Computed values

HSE06 run on HfSiO₄ (I4₁/amd, tetragonal), aluminum-vacancy pair (Al_Si–V_O), charge 0, spin 1/2, about Cs symmetry, nucleus: Hf with 8 O at 2.11 to 2.28 Å, 3.63 Å from the atom with the most spin finished: N↑ − N↓ in the atom's Voronoi cell = 0.007 electrons, spin-up minus spin-down s occupation in the atom's PAW sphere = 0.001 electrons, p contribution to the site's PAW-sphere spin magnetisation = 0.001 electrons, d-projected spin magnetization within the atom's PAW sphere = 0.006 electrons
HSE06 run on rutile TiO₂ (P4₂/mnm, tetragonal), technetium incorporated on the titanium sublattice, charge 0, spin 3/2, about D2h symmetry, nucleus: Ti with 6 O at 1.93 to 2.00 Å, 2.98 Å from the atom with the most spin, mean of 2 alike finished: N↑ − N↓ in the atom's Voronoi cell = 0.010 electrons, spin-up minus spin-down s occupation in the atom's PAW sphere = 0.002 electrons, p contribution to the site's PAW-sphere spin magnetisation = 0.001 electrons, d-projected spin magnetization within the atom's PAW sphere = 0.008 electrons
r2SCAN on HSE06 geometries run on baddeleyite-type HfO₂, tungsten-vacancy pair (W_Hf–V_O), charge +1, spin 1/2, on the O site with 4 Hf at a mean 2.20 Å, about C1 symmetry, nucleus: W with 6 O at 1.94 to 2.21 Å, part of the defect and with the most spin finished: N↑ − N↓ in the atom's Voronoi cell = 0.809 electrons
PBEsol on HSE06 geometries run on ordered Hf₀.₅Zr₀.₅O₂ (Pc, monoclinic), carbon-yttrium pair (C_O–Y_Hf), polar orthorhombic phase, Hf and Zr in alternate (001) planes, charge 0, spin 1/2, on the O site with 2 Hf and 2 Zr at a mean 2.19 Å, about C1 symmetry, nucleus: Zr with 7 O at 1.99 to 2.28 Å, 4.54 Å from the atom with the most spin (remark: this charge is never the stable one) finished: N↑ − N↓ in the atom's Voronoi cell = 0.006 electrons
HSE06 run on zinc-blende Si₀.₅Ge₀.₅, boron-fluorine pair (B_Si–Fᵢ), an ordered alloy, charge -1, spin 1/2, about C3v symmetry, nucleus: Si with 4 Ge at 2.39 to 2.40 Å, 5.55 Å from the atom with the most spin, mean of 3 alike (remark: this charge is never the stable one; probably depends on the cell's size) finished: N↑ − N↓ in the atom's Voronoi cell = 0.024 electrons, spin-up minus spin-down s occupation in the atom's PAW sphere = 0.004 electrons, p contribution to the site's PAW-sphere spin magnetisation = 0.008 electrons
DD-PBE0 on HSE06 geometries run on 4H-SiC, magnesium-oxygen pair (Mg_Si–O_C), 4H polytype, charge +1, spin 1/2, on the hexagonal site of C and the quasi-cubic site of Si, about C1 symmetry, nucleus: Si with 4 C at 1.85 to 1.89 Å, 1.85 Å from the atom with the most spin, the lower in isotropic coupling's size of 2 such finished: N↑ − N↓ in the atom's Voronoi cell = 0.001 electrons
r2SCAN on HSE06 geometries run on rutile SnO₂, cadmium incorporated on the tin sublattice, charge -1, spin 1/2, about C2h symmetry, nucleus: Sn with 6 O at 2.06 to 2.07 Å, 4.21 Å from the atom with the most spin, mean of 4 alike finished: N↑ − N↓ in the atom's Voronoi cell = 0.000 electrons
PBEsol on HSE06 geometries run on diamond cubic Si (Fd-3m), Au on Si's site next to interstitial Cr, charge +1, spin 1, about C3v symmetry, nucleus: Si with 3 Si at 2.33 Å and 1 Au at 2.36 Å, 4.95 Å from the atom with the most spin (remark: may be spin-contaminated) finished: N↑ − N↓ in the atom's Voronoi cell = -0.101 electrons
r2SCAN on HSE06 geometries run on cubic GaAs, interstitial titanium atom, charge +1, spin 3/2, about Td symmetry, nucleus: Ga with 4 As at 2.45 to 2.46 Å, 4.71 Å from the atom with the most spin, mean of 12 alike finished: N↑ − N↓ in the atom's Voronoi cell = 0.008 electrons
DD-PBE0 on HSE06 geometries run on diamond-cubic Ge (Fd-3m), Sb on Ge's site next to a vacancy of Ge, at the measured lattice, charge -1, spin 1, about C3v symmetry, nucleus: Ge with 4 Ge at 2.45 to 2.46 Å, 4.24 Å from the atom with the most spin, mean of 3 alike (remark: the ground state is unsure; probably depends on the cell's size) finished: N↑ − N↓ in the atom's Voronoi cell = 0.022 electrons
r2SCAN on HSE06 geometries run on cubic Y₂O₃, zirconium-oxygen pair (Zr_Y–Oᵢ), charge 0, spin 1/2, on the Y site with 6 O at a mean 2.28 Å, about C1 symmetry, nucleus: Zr with 7 O at 2.12 to 2.25 Å, part of the defect, 2.12 Å from the atom with the most spin (remark: this charge is never the stable one) finished: N↑ − N↓ in the atom's Voronoi cell = -0.016 electrons
PBEsol on HSE06 geometries run on beta-Si3N4 (P63/m), Re on Si's site, charge +2, spin 1/2, about Cs symmetry, nucleus: Si with 4 N at 1.70 to 1.80 Å, 3.09 Å from the atom with the most spin, mean of 2 alike finished: N↑ − N↓ in the atom's Voronoi cell = 0.011 electrons
HSE06 run on A-La₂O₃, germanium-hydrogen pair (Ge_La–Hᵢ), charge +1, spin 1/2, about Cs symmetry, nucleus: La with 7 O at 2.33 to 2.75 Å and 1 H at 2.88 Å, 4.03 Å from the atom with the most spin, mean of 2 alike (remark: this charge is never the stable one) finished: N↑ − N↓ in the atom's Voronoi cell = 0.005 electrons, d-projected spin magnetization within the atom's PAW sphere = 0.002 electrons, N_f↑ − N_f↓ in the atom's PAW sphere = 0.001 electrons
r2SCAN on HSE06 geometries run on wurtzite GaN, manganese-silicon pair (Mn_Ga–Si_Ga), charge 0, spin 5/2, about Cs symmetry, nucleus: Mn with 4 N at 2.07 to 2.13 Å, part of the defect and with the most spin finished: N↑ − N↓ in the atom's Voronoi cell = 4.487 electrons
PBEsol on HSE06 geometries run on wurtzite AlN (P63mc), interstitial N next to interstitial N, charge -1, spin 1/2, about C1 symmetry, nucleus: Al with 5 N at 1.90 to 2.00 Å, 1.91 Å from the atom with the most spin finished: N↑ − N↓ in the atom's Voronoi cell = 0.009 electrons
PBEsol on HSE06 geometries run on zinc-blende GaP (F-43m), Os on Ga's site, charge 0, spin 1/2, about C3v symmetry, nucleus: P with 4 Ga at 2.36 Å, 5.88 Å from the atom with the most spin, mean of 3 alike finished: N↑ − N↓ in the atom's Voronoi cell = 0.013 electrons
DD-PBE0 on HSE06 geometries run on alpha-quartz SiO₂, zirconium-copper pair (Zr_Si–Cuᵢ), charge +2, spin 1/2, about C1 symmetry, nucleus: Cu with 4 O at 1.88 to 2.28 Å, part of the defect and with the most spin finished: N↑ − N↓ in the atom's Voronoi cell = 0.848 electrons
PBEsol on HSE06 geometries run on monoclinic ZrO2 (P21/c), Nb on Zr's site next to interstitial F, charge -1, spin 1/2, about C1 symmetry, nucleus: F with 3 Zr at 2.19 to 2.40 Å and 4 O at 2.29 to 2.45 Å, part of the defect, 3.31 Å from the atom with the most spin finished: N↑ − N↓ in the atom's Voronoi cell = 0.005 electrons
r2SCAN on HSE06 geometries run on C (Fd-3m), Ge on C's site next to interstitial C, charge -1, spin 1/2, about Cs symmetry, nucleus: C with 3 C at 1.40 to 1.44 Å and 1 Ge at 1.81 Å, 1.4 Å from the atom with the most spin finished: N↑ − N↓ in the atom's Voronoi cell = -0.006 electrons